Q: What does r2SCAN with semicore states give for an O atom (bonded to 2 In and 1 Ga at 1.83 to 2.13 Å) (the lower in coupling of 2 such) in InGaZnO$_{4}$ (amorphous, low density, 5.53 g/cm³) (quenched sample no. 6, free of defects) (remark: such values missed their lab check; a learned potential made the glass; the sign means little, as η is near 1)?
A: The quadrupole coupling C_Q of ¹⁷O is -4.47 MHz.